First-principles data

At the DD-PBE0 on HSE06 geometries level, a nearest-neighbor Al_Si–C_Si pair in zinc-blende SiC (3C polytype, charge 0, spin 1/2, about Cs symmetry, nucleus: C with 4 Si at 1.88 to 1.89 Å, 2.98 Å from the atom with the most spin, mean of 2 alike) shows an isotropic HFCC for ¹³C of 7.67 MHz, a b(¹³C) (where A∥ = a + 2b) of 5.86 MHz and a N↑ − N↓ in the atom's Voronoi cell of 0.052 electrons.
At the transition-state theory on rev-vdW-DF2//r²SCAN+rVV10 level, the reaction O-H* + (O)2GaMe* → (O)3Ga* + CH4 (later ligand exchange; following O-H* + GaMe3 → O-GaMe2* + CH4 and then O-H* + O-GaMe2* → (O)2GaMe* + CH4; the grafted Ga is bonded to three O of the surface) on monoclinic HfO2(001) hydroxylated to 7.6 bridging OH/nm² (1.06 nm² supercell) (remark: r2SCAN+rVV10 missed its lab check on barriers; a higher saddle may lie on the way; may be largely strain) shows a log10 of the barrier-crossing rate constant (k in s⁻¹) at 100 °C of -16.4, a log10 of the barrier-crossing rate constant (k in s⁻¹) at 200 °C of -10.2, a log10 of the barrier-crossing rate constant (k in s⁻¹) at 300 °C of -6.2 and a log10 of the barrier-crossing rate constant (k in s⁻¹) at 400 °C of -3.4.
At the r²SCAN with half a core hole level, an O atom (neighbours Zn at 1.95 Å (which has 4 O), In at 2.13 Å (5 O), In at 2.16 Å (5 O), In at 2.17 Å (6 O); 2.59 Å from the defect) at an O vacancy (charge 0; the missing O was bonded to 4 In; nearest metals In at 2.0 Å, In at 2.1 Å, In at 2.2 Å, In at 2.6 Å and Ga at 3.5 Å) in amorphous 3:1:2 indium-gallium-zinc oxide (remark: such values missed their lab check; a learned potential made the glass; includes a lasting rearrangement of the glass) shows an O K-edge absorption onset shift relative to the same atom without the defect of -0.53 eV and an O K-edge absorption centroid shift relative to the same atom without the defect of -0.09 eV.
According to r²SCAN+rVV10//rev-vdW-DF2, adsorbed SiHI2 on CoSi(100) (mixed Co/Si termination, CO precoverage 3.4 nm⁻²) (surface cell area 1.17 nm²) (remark: the same calculation in rev-vdW-DF2 missed its lab check on clean surfaces; the slab's lower magnetic state isn't used) has a formation energy relative to HI(g), SiH4(g) and H2(g) of -3.77 eV and a ΔE_ads relative to the clean surface (positive = weaker adsorption) of 0.36 eV.
According to PBEsol, S-for-Co substitution at the Σ3 (112)[1-10] STGB of fluorite-structured CoSi2 (boundary loaded with 0.96 solute atoms per nm²) (remark: not checked against measurements) has a segregation energy at the most favorable site relative to the corresponding bulk CoSi2 site, negative if segregating of -0.51 eV.
At the rev-vdW-DF2//r²SCAN+rVV10 level, the ligand transfer F* + AlCl3 → Cl* + AlFCl2, which hands Cl to a top Mg atom (originally bonded to 5 F) on (110) MgF2 (1.58 nm² surface cell) (remark: not checked against measurements; the ligand ends on another atom) shows a net reaction energy including product desorption, relative to the separated reactants of 0.17 eV.
At the HSE06-D3(BJ)//r²SCAN+rVV10 level, the reaction NH3(g) → NH2* + H* (dissociative adsorption; NH2 goes to the Al atom and H to the As atom) at two bonded surface atoms (bare Al and bare As) on AlAs(110) (clean surface) (1.36 nm² supercell) (remark: not checked against measurements) shows an E_ads before reaction (negative = bound) of -1.79 eV and a final-state energy referenced to the separated reactants of -0.34 eV.
At the r²SCAN+rVV10 level, a free-standing (110) film of 6 cation layers cut from tetragonal (P42/nmc) ZrO2 (indexed on a 3.6 × 3.6 × 5.2 Å cell, with 1 H2O taken up on each face per 26 Å² cell) (remark: not checked against measurements; it may have no barrier to the lower form; only metastable) shows a ΔE above the lowest-energy configuration found for the same film of 155 meV per cation.
At the PBEsol ΔSCF on r²SCAN geometries level, a nearest-neighbor P_N–Be_i pair in GaN (charge +2, atom: Ga with 3 N at 1.89 to 2.03 Å, 1 P at 2.20 Å and 1 Be at 2.59 Å, 2.2 Å from the defect) (remark: such values missed their lab check, which had only other elements) shows a Ga 2p core-level shift relative to the perfect crystal of 0.85 eV.
At the optB88-vdW//rev-vdW-DF2 level, the reaction HCHO* → CH2* + O* on Mo(110) with 1.1 toluene per nm² preadsorbed (surface cell area 1.75 nm²) (remark: not checked against measurements) shows a ΔE_rxn (species adsorbed separately) of -1.55 eV.
According to RPBE, Ti diffusion along the coincidence interface of Ir(111) with Ti-terminated TiN(111) (16:13 lattice match, 13.9° rotation, strains of 0.8% and 0.8% in TiN) (remark: the same calculation in r2SCAN missed its lab check; an idealized interface; metastable, as the host can rebuild around the defect) has an E_seg relative to the most stable bulk Ir site (negative = bound) of 0.15 eV.
According to r2SCAN, an O atom (bonded to 2 Ga and 1 Zn; to 3 Ga and 1 Zn without the defect; 2.64 Å from the defect) at an O vacancy (charge +2; the missing O was bonded to 2 Ga and 2 Zn; nearest metals Ga at 2.2 Å, Zn at 2.4 Å, Ga at 2.4 Å, Zn at 2.7 Å and Zn at 2.8 Å) in amorphous Ga-Zn oxide (Ga:Zn = 2:1) (remark: such values missed their lab check; a learned potential made the glass) has a C_Q(¹⁷O) of 5.35 MHz and an EFG tensor asymmetry of 0.52.